Calculated properties

DFT-LDA run on 4H-ZnS [P63mc], +1% biaxial strain in the (11-20) plane, other dimensions held finished: theoretical minimum direct band gap = 1.737 eV; vs experiment: unstrained ZnS (4H, P63mc): band gap 3.85 eV
HSE06+D3 run on selenium monosulfide [P1], at 6 GPa finished: theoretical minimum direct band gap = 1.971 eV, hole conductivity effective mass (directional harmonic mean) = 0.311 m₀